Calculated properties

At the optB88-vdW//rev-vdW-DF2 level, the surface dissociation step AlClI2* + * → AlI2* + Cl* on Al/Rh-terminated RhAl(110) (remark: the same calculation in rev-vdW-DF2 missed its lab check; a pose with a barely broken bond is lower; the saddle has no imaginary mode on a rigid slab) shows a forward activation barrier from the adsorbed reactant of 0.14 eV.
At the r²SCAN level, Cl interstitial in amorphous In-Ga-Zn-O (In:Ga:Zn = 2:2:1) (charge -1, as a chloride ion, with Cl bonded to In at 2.60 Å, In at 2.61 Å, In at 2.65 Å, In at 2.86 Å) (remark: a learned potential made the glass) shows a highest harmonic frequency from a partial Hessian of the defect atoms only of 277 1/cm and a net Bader charge of that chlorine atom of -0.66 e.
According to LDA, perovskite SrTiO3 with 4 Ba for Sr in 8 formula units (one quasi-random cell, stress-free, space group Cc, pseudocubic axes a ≤ b ≤ c) (remark: not checked against measurements; the cell is polar, so this may be a frozen ferroelectric's response; omits the quantum motion that keeps real SrTiO3 non-polar; includes local shifts around the defects) has an ionic contribution to the polarization based on formal charges of 12.4 μC/cm².
According to PBEsol ΔSCF on r²SCAN geometries, interstitial O in cubic Y2O3 (space group Ia-3) (charge 0, atom: Y with 7 O at 2.25 to 2.43 Å, 2.4 Å from the defect) (remark: such values missed their lab check, which had only other elements) has an Y 3d BE shift referenced to the same crystallographic site in the pristine host of 0.16 eV and an Y 3d BE shift referenced to the mean over Y sites in the pristine host of 0.13 eV.
According to GGA-PBEsol, tetragonal (P42/nmc) ZrO2 with La on 3.12% of the cation sites and Ta on 3.12% of the cation sites (stress-free, one quasi-random Zr30LaTaO64 cell) (remark: not checked against measurements) has a min(apc, bpc, cpc) of 5.081 Å, an intermediate pseudo-cubic cell parameter of 5.089 Å and a longest pseudocubic lattice constant of 5.197 Å.
According to a collision-limit estimate on ωB97M-V//PBE0-D3(BJ), the gas-phase reaction [Sr(acac)2]2 → 2 Sr(acac)2 (acac: acetylacetonato) (remark: not checked against measurements) has an upper bound on log10(k∞/s⁻¹) at 200 °C of -0.4, an upper bound on log10(k∞/s⁻¹) at 300 °C of 3.0 and an upper bound on log10(k∞/s⁻¹) at 400 °C of 5.4.
At the B2GP-PLYP-D3(BJ)//ωB97X-D3(BJ) level, gaseous GaMe(SiMe3) (name: methyl(trimethylsilyl)gallium) (remark: not checked against measurements) shows a vertical IP of 6.35 eV, an adiabatic ionization potential of 5.41 eV, an EA_v of 0.48 eV, an adiabatic electron affinity (EA_a) of 1.03 eV and a vertical detachment energy (VDE) of the anion of 1.46 eV.
According to scalar-relativistic LDA, an isolated Sr⁰–Bi⁰ atom pair (head-on approach along the lowest potential curve found, at the stated c.m. energy) (remark: not checked against measurements) has a closest-approach distance at 300 eV of 0.993 Å, a closest-approach distance at 1000 eV of 0.737 Å and a closest-approach distance at 3000 eV of 0.533 Å.
According to HSE, a Na interstitial defect (Na_i) in alpha-quartz SiO2 (space group P3221) (charge 0, spin 1/2, about C1 symmetry, nucleus: O with 2 Si at 1.59 to 1.69 Å, 1.69 Å from the atom with the most spin) (remark: this charge is never the stable one) has a p contribution to the site's PAW-sphere spin magnetisation of 0.073 electrons.
At the ωB97M-V//r²SCAN+rVV10 level, HF adsorbate on 4H-SiC(0001) with a complete Si–H termination layer (undissociated, 1.02 molecules/nm²) (remark: not checked against measurements) shows an energy of adsorption, negative when adsorption is favorable of -0.09 eV.
According to rev-vdW-DF2, H2 adsorbed on the Ir(111) surface precovered with 5.8 × 10^14 I atoms/cm² (1.03 nm² surface supercell) (remark: this method missed its lab check on clean surfaces; an adsorbed state may be short-lived; only a state on top of the layer, and a chemisorbed one may have been missed) has an Ead (negative = bound) of -0.10 eV.
At the rev-vdW-DF2 on r²SCAN+rVV10 geometries level, one N2 molecule in borophosphosilicate glass with three B and two P to 14 Si (modelled as Si28B6P4O75) (remark: not checked against measurements; the glass is a bond-switching model) shows an energy barrier for permeation from the gas phase to the highest saddle point on the most favourable path through the glass, median across 5 simulation cells of 1.04 eV and a migration barrier from the lowest-energy site to the highest saddle point on the most favorable path through the glass, median across 5 simulation cells of 1.20 eV.
According to scalar-relativistic r²SCAN, an isolated pair of neutral Rh and La atoms (lowest electronic state found, spin-unrestricted) has a net number of unpaired electrons at 1.4 Å of 0.00, a net number of unpaired electrons at 1.5 Å of 0.00 and a net number of unpaired electrons at 2 Å of 0.00.
At the harmonic transition-state theory on rev-vdW-DF2 level, the reaction Ru(C6H6)(chd)* → Ru(chd)* + C6H6* on Ru(0001) precovered with 7.5 O per nm² (1.59 nm² cell, chd: 1,3-cyclohexadiene) (remark: this method missed its lab check on clean surfaces' barriers; DFT didn't follow the whole path; the saddle is mainly another motion than the bond's breaking; may be too fast, as any rise to the separated fragments isn't counted) shows a log₁₀ of the forward rate constant kf (s⁻¹) at 200 °C of 0.1, a log₁₀ of the forward rate constant kf (s⁻¹) at 300 °C of 2.3 and a log₁₀ of the forward rate constant kf (s⁻¹) at 400 °C of 3.8.
According to r²SCAN+rVV10, a rutile TiO2/HfO2 (100) superlattice (2 and 1 cation planes in turn, stress-free, space group Pnn2) (remark: not checked against measurements; the rutile cell can't hold a distortion that may lower it) has a CN_eff(Hf) of 6, a largest Hf displacement magnitude u_max from ideal positions of 0.01 Å and a largest O displacement magnitude u_max from ideal positions of 0.08 Å.
According to PBEsol on rescaled r²SCAN geometries, B trapped at a vacancy of Ta in TaC (space group Fm-3m) (B coordinated by 3 C, vacancy formation energy included, referenced to α-rhombohedral B and elemental Ta) (remark: not checked against measurements) has a solution energy without ZPE correction of 4.42 eV.
At the r²SCAN level, N on O's site next to interstitial H in HfO2 (space group Pca21) (charge 0, at a 3-fold site of O, C1 symmetry, local vibrational mode: the highest of 3, mainly a stretch of N-H) shows a H→D isotope shift of the defect's harmonic vibrational frequency of -931.4 1/cm, a harmonic H/D frequency ratio with the defect's H replaced by D of 1.373 and a Δω_harm (¹⁴N → ¹⁵N at the defect N) of -6.8 1/cm.
According to r²SCAN+rVV10, Mo(CO)6 adsorbed on a full inhibitor layer of 1,2,4-triazole (bound by triazole + OH* → C2H2N3* + H2O; 2.7 per nm²), less one molecule per cell, on amorphous Al2O3 with 7.2 OH per nm² (1.11 nm² cell) (remark: one patch of a glass that a learned potential made; the slab has a lower form) has a nearest-neighbour distance from the molecule's O to surface H of 2.36 Å, a z-position of the precursor Mo relative to the top heavy atom of the undisturbed layer of 0.9 Å and a net Bader charge of the adsorbed molecule of -0.04 e.
At the r²SCAN+rVV10 level, the reaction C3H9Si* + H2 → C3H10Si + H* at a full inhibitor layer of (dimethylamino)trimethylsilane (bound by SiMe3(NMe2) + H* → SiC3H9* + C2H7N; 3.0 per nm²) on hydroxylated monoclinic ZrO2(-111), with 4.5 bridging OH per nm² (1.33 nm² cell) (remark: this method missed its lab check on layers' densities and losses) shows an Ea from the adsorbed state of 2.08 eV, a TS energy relative to separated reactants of 2.05 eV, a ΔE_rxn (separated reactants → adsorbed products) of 0.92 eV, a reaction energy from the separated reactants to the separated products of 1.57 eV and a ΔE_des (gaseous product) of 0.65 eV.
According to r²SCAN+rVV10, the band of the antisymmetric N-C stretch of CH3 bonded to N (mixed with the skeletal bend at Ge bonded to three Ge and N; rock of CH3 bonded to N; one mode per cell) at the reacting site after the step Ge-H* + SiMe3(NMe2) → Ge-NMe2* + SiHMe3 on H-terminated Ge(100)-(2×1) (one H per dimer atom) (1.3 nm² supercell) (remark: the product may have lower forms) has a harmonic vibrational wavenumber ν̃ of 1180 1/cm and a harmonic vibrational frequency upon H-to-D isotopic substitution of 1170 1/cm.
At the GGA-PBEsol level, Li2PdAl (space group F-43m) (remark: not checked against measurements) shows a ballistic-limit conductance per cross-sectional area, current crossing the (001) plane of 0.947 ×10¹⁵ S/m², a ballistic-limit conductance per cross-sectional area, current crossing the (110) plane of 0.897 ×10¹⁵ S/m², a ballistic-limit conductance per cross-sectional area, current crossing the (111) plane of 0.914 ×10¹⁵ S/m² and an orientation-averaged ballistic conductance per unit area of 0.918 ×10¹⁵ S/m².
According to rev-vdW-DF2, Ir/1H-NbS2 free-standing monolayer with one S2 double vacancy, both S atoms of a column removed (one Ir atom) (at the saddle point for penetration through the sheet) has a magnitude of z relative to the sheet midplane of 0.00 Å, an atoms-in-molecules (AIM) charge on Ir of -0.88 e, a nearest-neighbor Ir–Nb distance of 2.37 Å and a ΔE_def(sheet) of 0.95 eV.
According to HSE06 (partly with r²SCAN force constants) + T-matrix and Boltzmann transport, Nb on the Ga site (NbGa) in ZnInGaO4 (space group R3m) (ordered cell, q = +2, no phonon-electron scattering, n_def = 1e20 cm⁻³, isotropic average) (remark: the same calculation in r2SCAN missed its lab check on dopants that give free carriers; the defect's scattering is probably a little low; the real, disordered material conducts heat much less well) has a κ_lat at 300 K with the defect modeled as a pure force-constant perturbation of 23.0 W m⁻¹ K⁻¹.
At the PBE0-D3(BJ)//ωB97X-D3(BJ) level, the gas-phase reaction HCl + cyclo[NHSiH2NHSiH2] → NH2SiH2NHSiH2Cl (second reactant: a molecular model of a silazane ring of two Si; surface modeled: silicon nitride) (remark: not checked against measurements; a structure keeps a stray imaginary mode) shows an enthalpy change from reactants to products at 298 K of -135.6 kJ/mol.